First-principles data

We ran r2SCAN on diffusion of the interstitial F along the coincidence interface of C54 TiSi2(001) with Si-terminated 3C-SiC(111) (matched at 3:7 surface cells, rotated by 10.7°, SiC strained by 1.6% and 1%, with a the shortest axis and c the longest) (remark: this method missed its lab check; an idealized interface; some host atoms leave their sites in the lowest form) and found that its point-defect segregation energy from bulk TiSi2 (negative if exothermic) is -2.20 eV. We ran r2SCAN on diffusion of the interstitial H along the coincidence interface of C54 TiSi2(001) with bcc Ta(110) (matched at 6:15 surface cells, rotated by 10.7°, Ta strained by 1.6% and 0.2%, with a the shortest axis and c the longest) (remark: this method missed its lab check; an idealized interface) and found that its point-defect segregation energy from bulk TiSi2 (negative if exothermic) is -0.94 eV. When diffusion of the interstitial N along the coincidence interface of C54 TiSi2(001) with Ta-terminated WC-type TaN(0001) (matched at 7:19 surface cells, rotated by 4.2°, TaN strained by -1.2% and -1.8%, with a the shortest axis and c the longest) is calculated with PBEsol (remark: the same calculation in r2SCAN missed its lab check; an idealized interface; not relaxed in its magnetic state), the point-defect segregation energy from bulk TiSi2 (negative if exothermic) is -2.39 eV.